Computed values

amorphous SiO2 surface model (OH coverage = 4.1 nm⁻²), band of the antisymmetric Si-O stretch of O bonded to C and Si (mixed with the O-C stretch of CH3 bonded to O; one mode per cell) at the reacting site after the step O-H* + SiPh(OMe)3 → O-SiPh(OMe)2* + MeOH, in-plane cell area of 1.5 nm² | rev-vdW-DF2 (remark: not checked against measurements; one small patch, and a learned potential made the glass; the product may have lower forms) | absolute IR intensity A per cell (E-field perpendicular to the surface): 28 km/mol